Computed values

Ge$_4$HfLu in Pm, #6 by SCAN+rVV10 (remark: doubtful: the cell isn't fully relaxed) -> density of states within about 0.2 eV of the Fermi level 0.266 states/eV per atom
Fe$_2$GaMn in Fm-3m, #225 by HSE (remark: not the ground state) -> density of states within about 0.2 eV of the Fermi level 0.613 states/eV per atom, spin polarisation near the Fermi level -64.88 %, largest spin moment on one atom 4.042 μB
CoHfMoZr in P4mm, #99 by r²SCAN -> density of states within about 0.2 eV of the Fermi level 0.846 states/eV per atom, mean Fermi velocity 3.854 10⁵ m/s, spin polarisation near the Fermi level -4.36 %, largest spin moment on one atom 1.264 μB
BaIn2Sb in P4mm by r2SCAN+D3(BJ) -> density of states within about 0.2 eV of the Fermi level 0.238 states/eV per atom, mean Fermi velocity 6.485 10⁵ m/s